Relaxed structures from a DFT study of the aqueous equilibrium [Ru(NO3)(H2O)5]⁺ + NO3⁻ ⇌ [Ru(NO3)2(H2O)4] + H2O; ligand, in any protonation state: nitrate

They can include metastable forms and fragments. Learned potentials proposed many of the starting structures.

A dissolved species (8 H, 2 N, 10 O and 1 Ru atoms, singlet), relaxed in B3LYP-D4 in a continuum of water:
21
pbc="F F F"
Ru -0.052 0.162 0.359
O 0.053 0.708 -1.635
N -0.875 0.672 -2.515
O -2.027 0.304 -2.206
O -0.591 1.013 -3.669
O 0.152 -1.839 -0.129
N 1.223 -2.486 -0.392
O 2.334 -1.917 -0.345
O 1.119 -3.682 -0.692
O -0.468 2.175 0.936
O -2.147 -0.227 0.406
O 2.03 0.613 0.428
O 0.009 -0.361 2.433
H 0.068 2.838 0.468
H 2.295 1.306 -0.2
H -0.319 0.35 3.009
H -2.358 -1.138 0.668
H -1.391 2.431 0.769
H -2.395 -0.147 -0.544
H 0.908 -0.549 2.752
H 2.433 -0.225 0.101

A dissolved species (6 H, 2 N, 9 O and 1 Ru atoms, singlet), relaxed in B3LYP-D4 in a continuum of water:
18
pbc="F F F"
Ru 0.328 -0.09 0.094
O -1.651 -0.646 0.448
N -2.75 -0.069 0.138
O -2.744 1.02 -0.474
O -3.806 -0.622 0.462
O 2.441 -0.127 0.06
N 2.512 -1.236 0.7
O 1.36 -1.701 1.01
O 3.559 -1.784 0.981
O -0.232 1.706 -0.888
O 0.324 0.993 1.924
O 0.305 -1.173 -1.735
H -0.569 -1.542 -1.948
H 0.664 1.899 1.831
H 0.064 1.743 -1.813
H 0.548 -0.632 -2.505
H 0.865 0.589 2.624
H -1.219 1.671 -0.91

A dissolved species (8 H, 2 N, 10 O and 1 Ru atoms, singlet), relaxed in B3LYP-D4 in a continuum of water:
21
pbc="F F F"
Ru -0.03 0.355 -0.017
O -1.748 -0.245 0.993
N -2.66 -1.046 0.591
O -2.599 -1.555 -0.548
O -3.596 -1.294 1.361
O 0.813 -1.388 0.726
N 1.988 -1.847 0.523
O 2.802 -1.216 -0.184
O 2.288 -2.928 1.046
O 0.421 1.385 1.804
O -0.503 -0.573 -1.867
O 1.734 1.096 -0.954
O -1.011 2.125 -0.704
H -1.3 -1.104 -1.637
H 2.383 0.377 -0.771
H 1.169 2 1.716
H 0.671 0.787 2.529
H 0.173 -1.207 -2.16
H 2.089 1.896 -0.533
H -1.86 2.29 -0.26
H -1.224 2.093 -1.653

A dissolved species (8 H, 2 N, 10 O and 1 Ru atoms, singlet), relaxed in B3LYP-D4 in a continuum of water:
21
pbc="F F F"
Ru 0.246 -0.059 0.14
O 0.314 1.335 -1.403
N -0.246 2.484 -1.455
O -0.937 2.894 -0.499
O -0.08 3.164 -2.473
O -1.562 -0.651 -0.691
N -2.316 -1.62 -0.339
O -2.004 -2.35 0.626
O -3.357 -1.808 -0.98
O -0.811 1.156 1.527
O 1.319 -1.345 -1.19
O 2.082 0.71 0.914
O 0.315 -1.554 1.657
H -0.506 -2.068 1.471
H -0.26 1.43 2.279
H -0.982 1.972 1.002
H 1.72 -0.876 -1.941
H 0.75 -2.023 -1.592
H 2.506 1.354 0.322
H 2.758 0.031 1.077
H 1.053 -2.177 1.549

A dissolved species with 12 outer waters (32 H, 2 N, 22 O and 1 Ru atoms, singlet), relaxed in B3LYP-D4 in a continuum of water:
57
pbc="F F F"
Ru -0.697 -0.552 0.081
O -1.007 -0.315 -1.95
N -1.973 -0.753 -2.649
O -2.986 -1.234 -2.123
O -1.854 -0.676 -3.895
O -0.842 -2.617 -0.126
N 0.057 -3.459 -0.451
O 1.248 -3.09 -0.595
O -0.275 -4.64 -0.609
O -0.745 1.563 0.372
O -2.773 -0.675 0.594
O 1.359 -0.409 -0.419
O -0.147 -0.787 2.142
H -0.541 2.102 -0.447
H 1.504 0.119 -1.262
H 0.185 0.065 2.507
H -2.9 -1.189 1.437
H -1.649 1.845 0.685
H -3.223 -1.134 -0.138
H 0.62 -1.431 2.222
H 1.604 -1.341 -0.606
O -2.281 1.463 3.94
H -2.35 2.177 4.593
H -1.326 1.361 3.79
O 0.82 1.775 2.577
H 0.632 2.503 3.188
H 0.262 1.932 1.777
O -3.206 1.966 1.367
H -2.953 1.861 2.314
H -3.352 1.044 1.067
O 1.871 -2.498 2.262
H 1.942 -2.782 1.334
H 2.7 -1.986 2.439
O 0.889 -0.185 -4.698
H 0.857 0.274 -5.55
H -0.049 -0.314 -4.444
O 4.117 -0.979 2.666
H 4.209 -0.669 3.58
H 3.822 -0.186 2.151
O -0.151 2.915 -1.828
H 0.601 2.348 -2.14
H 0.239 3.783 -1.646
O 3.096 1.037 1.11
H 2.466 1.5 1.702
H 2.5 0.443 0.592
O 4.087 2.087 -1.322
H 4.959 1.687 -1.454
H 3.806 1.793 -0.424
O 1.775 1.148 -2.485
H 1.651 0.719 -3.365
H 2.706 1.437 -2.356
O -2.571 -1.735 3.037
H -1.642 -1.429 2.915
H -2.957 -1.094 3.654
O -4.051 -1.616 -5.436
H -3.327 -1.303 -4.854
H -4.758 -1.87 -4.825
